DFT results

LaRh2InBi [I4mm] by GGA-PBEsol → density 9.893 g/cm^3, average nearest-neighbor distance 2.772 Å, lattice parameter a 4.442 Å, lattice constant c 11.38 Å, average distance from the La site to its 16 nearest neighbors 3.535 Å
Ru₃Ir₂NiCu₂ [C222, No. 21] by PET-OMat-S (machine-learned potential) → enthalpy of formation 0.15 eV/atom